Computed values

orthorhombic ZnMgS$_2$ (Pnma, #62), (001) slab, 6.9 Å film | PBEsol | calculated smallest direct gap: 2.829 eV
Rb$_2$PBr$_5$, film, in (100) orientation,, about 12 Å thick (on the ordered crystal's own axes) | PBEsol | calculated smallest direct gap: 2.274 eV
rhombohedral Zn$_2$Cd$_3$S$_2$Te$_3$ (R3m, #160) | HSE12s | calculated smallest direct gap: 0.857 eV
SrCuBi (P63/mmc), (11-20) surface, 9.2 Å film | r²SCAN | calculated smallest direct gap: 0.671 eV